Computed values

| crystal | case | method | remark | ΔBE_initial-state(C 1s) vs. C bonded to 3 H and C in AcOH(g) [eV] |
|---|---|---|---|---|
| pristine hexagonal La2O3(0001) | C atom (bonded to 3 H and C) of intact adsorbed acetic acid, coverage = 0.83/nm2 | r2SCAN ΔSCF on r2SCAN+rVV10 geometries | not checked against measurements; at best metastable, as a reacted form is lower | -0.88 |